Compound	System	Theory	Remark	Result
freestanding anatase-phase (I41/amd) TiO2 nanosheet with (110) faces and 12 cation layers	with 1 HF taken up on each face per 25 Å² cell	r²SCAN+rVV10	not checked against measurements; sensitive to the arrangement of H; the k-mesh can miss a band edge	χ (bulk CBM, two-surface average) 6.67 eV
unsupported (110) nanosheet comprising 6 cationic layers of t-Hf0.5Zr0.5O2 (P42/nmc)	indexed on a 3.6 × 3.6 × 5.2 Å cell, Hf and Zr in alternate planes, with 2 × (O added as a peroxide) on each face per 26 Å² cell	one-shot HSE06 on r²SCAN+rVV10 orbitals and geometries	not checked against measurements; it may have no barrier to the lower form; only metastable; the k-mesh can miss a band edge	average electron affinity (EA) of the top and bottom surfaces 3.22 eV
10-cation-layer free-standing (110) slab of NaCl-type AlN (Fm-3m)	2×2 cell, with 5 H2O taken up on each face per 46 Å² cell	one-shot HSE06 on r²SCAN+rVV10 orbitals and geometries	not checked against measurements; some molecules are loosely bound and turn easily; sensitive to the arrangement of H; the k-mesh can miss a band edge	χ (bulk CBM, two-surface average) -2.49 eV